First-principles data

PBEsol predicts that Ni2Cu7Sn3 (P3m1, trigonal) (20 GPa) has a density of states within about 0.4 eV of the Fermi energy of 0.285 states/eV per atom.

AM05 gives Ir2Rh3Pt2 (C2/m, monoclinic) (remark: doubtful: it includes the strain energy of another functional's geometry) a ΔE_f of 0.0 eV atom⁻¹.